First-principles data

2D heterostructure PtTe2/Mo0.5W0.5Se2 | r2SCAN+rVV10 with HSE06 band edges (remark: this method failed a lab check: barrier for holes) | hole barrier from the lower sheet into the upper -0.889 eV